First-principles data

Si3H8* → SiH3SiH2* + SiH3* on silicon-terminated tetragonal MoSi2(112) with 1.8 preadsorbed C6H6/nm², 1.65 nm² surface supercell; harmonic transition-state theory on r²SCAN+rVV10//rev-vdW-DF2 (remark: the same calculation in rev-vdW-DF2 missed its lab check on clean surfaces' barriers; only an estimate, as no saddle converged); base-10 logarithm of the forward reaction rate constant in s⁻¹ at 200 °C: 2.3; base-10 logarithm of the forward reaction rate constant in s⁻¹ at 300 °C: 3.9; base-10 logarithm of the forward reaction rate constant in s⁻¹ at 400 °C: 5.0; decadic logarithm of the reactive sticking coefficient at 300 °C in the absence of blocking by the layer: -7.2
reaction Ir(cod)(Cp)* → Ir(cyclo[CCH2CH2CHCHCH2CH2CH])(Cp)* + H* on Ir(211) precovered with 7.7 CO per nm², 1.82 nm² cell, cod: 1,5-cyclooctadiene; harmonic transition-state theory on RPBE//rev-vdW-DF2 (remark: may be too fast, as any rise to the separated fragments isn't counted; the reactant is unbound in this method, so this means little); base-10 logarithm of the forward reaction rate constant in s⁻¹ at 200 °C: -1.6; base-10 logarithm of the forward reaction rate constant in s⁻¹ at 300 °C: 0.9; base-10 logarithm of the forward reaction rate constant in s⁻¹ at 400 °C: 2.7
CH2CH* → CH2* + CH* on Al-terminated NiAl(100); harmonic transition-state theory on r²SCAN+rVV10//rev-vdW-DF2 (remark: the same calculation in rev-vdW-DF2 missed its lab check on barriers; only an estimate, as no saddle converged); base-10 logarithm of the forward reaction rate constant in s⁻¹ at 200 °C: -1.6; base-10 logarithm of the forward reaction rate constant in s⁻¹ at 300 °C: 0.9; base-10 logarithm of the forward reaction rate constant in s⁻¹ at 400 °C: 2.7; base-10 logarithm of the per-site reverse rate constant in s⁻¹ at 300 °C and unit coverages: -3.7
loss of one H atom from adsorbed CHCHCHCHCCHCH to the Rh(100) surface, leaving CHCHCCHCHCHC* and H*; harmonic transition-state theory on optB88-vdW//rev-vdW-DF2 (remark: the same calculation in rev-vdW-DF2 missed its lab check on barriers); base-10 logarithm of the forward reaction rate constant in s⁻¹ at 200 °C: 8.1; base-10 logarithm of the forward reaction rate constant in s⁻¹ at 300 °C: 9.1; base-10 logarithm of the forward reaction rate constant in s⁻¹ at 400 °C: 9.8; base-10 logarithm of the per-site reverse rate constant in s⁻¹ at 300 °C and unit coverages: 6.6
reaction MoO(PhEt)* → MoO* + PhEt* on Mo(321), PhEt: ethylbenzene; harmonic transition-state theory on rev-vdW-DF2 (remark: this method missed its lab check on barriers; an adsorbate's ring lies on the surface, and has nearly left its metal); base-10 logarithm of the forward reaction rate constant in s⁻¹ at 200 °C: 4.3; base-10 logarithm of the forward reaction rate constant in s⁻¹ at 300 °C: 5.8; base-10 logarithm of the forward reaction rate constant in s⁻¹ at 400 °C: 6.8
reaction Ru(Me-amd)2* → Ru(CH3NC(CH3)NCH2)(Me-amd)* + H* on Ru(10-15), Me-amd: N,N'-dimethylacetamidinate; harmonic transition-state theory on r²SCAN+rVV10//rev-vdW-DF2 (remark: the same calculation in rev-vdW-DF2 missed its lab check on barriers; the barrier may be far too high, as the path may not begin at the reactant's lowest pose); base-10 logarithm of the forward reaction rate constant in s⁻¹ at 200 °C: 7.6; base-10 logarithm of the forward reaction rate constant in s⁻¹ at 300 °C: 8.5; base-10 logarithm of the forward reaction rate constant in s⁻¹ at 400 °C: 9.2; base-10 logarithm of the per-site reverse rate constant in s⁻¹ at 300 °C and unit coverages: 4.1
reaction Ru(EtCp)2* → Ru(cyclo[C(CHCH3)CHCHCHCH])(EtCp)* + H* on Al-terminated RuAl(100) precovered with 2.5 CH3 per nm², 1.61 nm² surface supercell; harmonic transition-state theory on r²SCAN+rVV10//rev-vdW-DF2 (remark: the same calculation in rev-vdW-DF2 missed its lab check on clean surfaces' barriers; may be too fast, as any rise to the separated fragments isn't counted); base-10 logarithm of the forward reaction rate constant in s⁻¹ at 200 °C: -0.3; base-10 logarithm of the forward reaction rate constant in s⁻¹ at 300 °C: 1.9; base-10 logarithm of the forward reaction rate constant in s⁻¹ at 400 °C: 3.5
Si2Cl6* → SiCl2SiCl3* + Cl* on Si-terminated C54-TiSi2(111) (8.8 preadsorbed Si/nm²), 1.36 nm² surface supercell; harmonic transition-state theory on RPBE//rev-vdW-DF2 (remark: DFT didn't follow the whole path; the reactant is unbound in this method, so this means little); base-10 logarithm of the forward reaction rate constant in s⁻¹ at 200 °C: 3.0; base-10 logarithm of the forward reaction rate constant in s⁻¹ at 300 °C: 4.6; base-10 logarithm of the forward reaction rate constant in s⁻¹ at 400 °C: 5.7
bond scission in N(CH3)2* forming CH3NCH2* + H* on Al-terminated θ-CuAl2(001) after preadsorption of 13.7 O atoms nm⁻², 1.46 nm² surface supercell; harmonic transition-state theory on optB88-vdW//rev-vdW-DF2 (remark: the same calculation in rev-vdW-DF2 missed its lab check on clean surfaces' barriers; the surface itself rearranges; the layer rearranges into a lower form than its reference; the layer has a lower arrangement that the search missed; the barrier may be too high, as the path starts above the reactants' lowest state; counts from the reactant's rearranged layer; the top may be too high, as its layer is in a higher form than the reactant's; may include a further rebuilding of the surface); base-10 logarithm of the forward reaction rate constant in s⁻¹ at 200 °C: -10.4; base-10 logarithm of the forward reaction rate constant in s⁻¹ at 300 °C: -6.2; base-10 logarithm of the forward reaction rate constant in s⁻¹ at 400 °C: -3.3
the reaction Ti(N(CH3)2)2Cl2* → Ti(N(CH3)2)2Cl* + Cl* on Al-terminated γ-TiAl(110) precovered with 6.6 H per nm², 1.37 nm² cell; harmonic transition-state theory on rev-vdW-DF2 (remark: this method missed its lab check on clean surfaces' barriers; the layer rearranges into a lower form than its reference; counts from the reactant's rearranged layer; may be too fast, as any rise to the separated fragments isn't counted); base-10 logarithm of the forward reaction rate constant in s⁻¹ at 200 °C: 7.5; base-10 logarithm of the forward reaction rate constant in s⁻¹ at 300 °C: 8.5; base-10 logarithm of the forward reaction rate constant in s⁻¹ at 400 °C: 9.3